DFT results

With rev-vdW-DF2//r2SCAN+rVV10, we obtain for H2 adsorbed on wurtzite CoO(0001) with 5.7 bridging OH per nm² (a model of cobalt's native oxide), carrying the product of MoOF4 → MoOF3* + F* (1.40 nm² of surface per supercell) (remark: not checked against measurements; the precursor's own reaction is doubtful; this method nearly closes the oxide's gap) a molecular adsorption energy (negative if bound) of -0.09 eV. With ωB97M-V//r2SCAN+rVV10, we obtain for methoxo(methyl)bis(methylcyclopentadienyl)hafnium adsorbed on chlorinated (1̄11) face of monoclinic-phase HfO₂ with 2.3 singly coordinated and 6.9 bridging Cl ligands per nm² (1.31 nm² of surface per supercell) (remark: not checked against measurements; includes the strain of a crowded layer) a molecular adsorption energy (negative if bound) of -0.89 eV. With rev-vdW-DF2//r2SCAN+rVV10, we obtain for (cyclopentadienyl)tris(dimethylamido)hafnium adsorbed on a full inhibitor layer of octylphosphonic acid (bound by OctPO3H2 + OH* → PC8H18O3* + H2O; 4.1 per nm²), less one molecule per cell, on a-SiO₂ with a surface OH coverage of 4.1 per nm² (1.45 nm² of surface per supercell) (remark: not checked against measurements; one patch of a glass that a learned potential made; the reference layer relaxed to a lower form; the slab has a lower form) a molecular adsorption energy (negative if bound) of -0.78 eV. With rev-vdW-DF2//r2SCAN+rVV10, we obtain for (cyclopentadienyl)tris(dimethylamido)hafnium adsorbed on a full inhibitor layer of aniline (bound by aniline → C6H6N* + ½ H2; 2.7 per nm²) on bare W(110) (1.48 nm² cell) (remark: not checked against measurements) a molecular adsorption energy (negative if bound) of -0.82 eV. With optB88-vdW//r2SCAN+rVV10, we obtain for MoCl5 adsorbed on a full inhibitor layer of octylphosphonic acid (bound by OctPO3H2 → PC8H18O3* + ½ H2; 5.9 per nm²), less one molecule per cell, on bare Mo(110) (1.54 nm² cell) (remark: not checked against measurements; the adsorbed precursor is ionized, so this holds only at about one per cell; the reference layer relaxed to a lower form) a molecular adsorption energy (negative if bound) of -1.65 eV. With r2SCAN+rVV10, we obtain for RuO4 adsorbed on a full inhibitor layer of 1-octanethiol (bound by OctSH → C8H17S* + ½ H2; 5.7 per nm²) on clean (0001) surface of ruthenium (1.57 nm² of surface per supercell) (remark: not checked against measurements; it binds more strongly between the inhibitors; the adsorbed precursor is ionized, so this holds only at about one per cell) a molecular adsorption energy (negative if bound) of -0.78 eV. With optB88-vdW//r2SCAN+rVV10, we obtain for bis(ethylcyclopentadienyl)ruthenium adsorbed on a full inhibitor layer of butylsilane (bound by SiH3(nBu) → SiC4H11* + ½ H2; 6.1 per nm²), less one molecule per cell, on clean (111) surface of copper (1.48 nm² of surface per supercell) (remark: not checked against measurements) a molecular adsorption energy (negative if bound) of -1.12 eV. With optB88-vdW//r2SCAN+rVV10, we obtain for bis(ethylcyclopentadienyl)ruthenium adsorbed on amorphous Al₂O₃ surface with 7.2 F atoms per nm² (1.11 nm² of surface per supercell) (remark: not checked against measurements; one patch of a glass that a learned potential made; the slab has a lower form) a molecular adsorption energy (negative if bound) of -1.41 eV. Calculations on MoO2Cl2 adsorbed on a full inhibitor layer of (dimethylamino)trimethylsilane (bound by SiMe3(NMe2) → SiC5H14N* + ½ H2; 2.0 per nm²) on bare (001) surface of tetragonal β-Mo₂N-type W₂N (1.46 nm² of surface per supercell) with r2SCAN+rVV10 (remark: not checked against measurements; its electronic state is in doubt; the slab has a lower form) yield a molecular adsorption energy (negative if bound) of -6.29 eV. Calculations on tetrakis(dimethylamido)hafnium adsorbed on clean (111) surface of rhodium (0.99 nm² of surface per supercell) with RPBE//r2SCAN+rVV10 (remark: not checked against measurements; crowded by its periodic images; its electronic state is in doubt; r2SCAN+rVV10's magnetism here may be an artefact) yield a molecular adsorption energy (negative if bound) of 0.33 eV. Calculations on MoCl5 adsorbed on a full inhibitor layer of phenylphosphonic acid (bound by PhPO3H2 → PC6H6O3* + ½ H2; 4.5 per nm²), less one molecule per cell, on clean TiN(100) (1.78 nm² of surface per supercell) with optB88-vdW//r2SCAN+rVV10 (remark: not checked against measurements; the adsorbed precursor is ionized, so this holds only at about one per cell) yield a molecular adsorption energy (negative if bound) of -1.96 eV. Calculations on tricarbonyl(2,3-dimethylbutadiene)ruthenium adsorbed on bare NiSi(010), in the setting Pnma, whose b is the shortest axis (1.13 nm² cell) with r2SCAN+rVV10 (remark: not checked against measurements; a lower, reacted state exists; includes a rearrangement of the surface; the slab has a lower form) yield a molecular adsorption energy (negative if bound) of -2.17 eV.